DFT results

formula, symmetry, case, method, remark, result
monoclinic hafnium(IV) oxide, -, "nearest-neighbor Nb_Hf–N_O pair, +1 charge state, spin-1/2, at the O site with 3 Hf neighbors at an average distance of 2.08 Å, near-C1 symmetry", DD-PBE0 on HSE06 geometries, this charge is never the stable one, spin population summed over all Hf atoms 0.00 electrons; spin population summed over all N atoms 0.83 electrons; spin population summed over all Nb atoms -0.02 electrons; spin population summed over all O atoms 0.20 electrons
HfZrO4, Pc, "Ti on Hf's site next to Y on Hf's site, polar orthorhombic phase, Hf and Zr in alternate (001) planes, charge 0, spin 1/2, about C1 symmetry", DD-PBE0 on HSE06 geometries, "a lower, rearranged state exists", spin population summed over all Hf atoms -0.01 electrons; spin population summed over all O atoms 1.05 electrons; spin population summed over all Ti atoms -0.04 electrons; spin population summed over all Y atoms 0.00 electrons; spin population summed over all Zr atoms -0.01 electrons
hafnon (hafnium(IV) silicate), -, "nearest-neighbor V_Hf–Ti_Hf pair, charge state -1, total spin 1/2, approximate point group C1", HSE06 hybrid DFT, this charge is never the stable one, spin population summed over all Hf atoms -0.01 electrons; spin population summed over all O atoms 1.01 electrons; spin population summed over all Si atoms -0.01 electrons; spin population summed over all Ti atoms 0.00 electrons